Calculated properties

[GGA-PBEsol] Ti₄CN (space group I4̄m2): D(E) averaged from about 0.4 eV below to about 0.4 eV above EF = 0.589 states/eV per atom
[GGA-PBE] Cu₂AuAsSe₄ (space group P4̄2m): D(E) averaged from about 0.4 eV below to about 0.4 eV above EF = 0.549 states/eV per atom
[DFT-LDA] SnGe₂CSi₈ (space group C2): D(E) averaged from about 0.4 eV below to about 0.4 eV above EF = 0.100 states/eV per atom, formation energy referenced to the C2221 phases of SnGeSi₄ and GeCSi₄ = 88.03 meV/atom
[GGA-PBEsol] ordered W₀.₈Mo₀.₂ (space group R3̄m), vanadium-on-Mo substitution, 1 in 7: D(E) averaged from about 0.4 eV below to about 0.4 eV above EF = 0.504 states/eV per atom